First-principles data

| formula | space group | functional | result | measured |
|---|---|---|---|---|
| tetragonal La$_2$Ni$_3$IrGe$_4$ | P4mm | r2SCAN | ρ$_{calc}$ 8.83 g/cc; energy relative to the most stable decomposition products 37 meV/atom; atomisation energy per atom 5.17 eV per atom; total DOS at the Fermi energy 0.59 per eV per atom | - |
| MgTi35 | P-6m2 | LDA | ρ$_{calc}$ 4.85 g/cc; energy relative to the most stable decomposition products 38 meV/atom; total DOS at the Fermi energy 0.92 per eV per atom | - |
| orthorhombic Sc$_4$GaS$_6$ | Cmcm | r²SCAN+rVV10 | ρ$_{calc}$ 3.36 g/cc; energy relative to the most stable decomposition products 127 meV/atom; atomisation energy per atom 5.37 eV per atom; total DOS at the Fermi energy 0.25 per eV per atom | - |
| Mg3P2 | P-3m1 | r²SCAN+rVV10 | ρ$_{calc}$ 2.32 g/cc; energy relative to the most stable decomposition products 28 meV/atom; atomisation energy per atom 3.29 eV per atom | Mg3P2 (Ia-3): density 2.055 g/cm³ |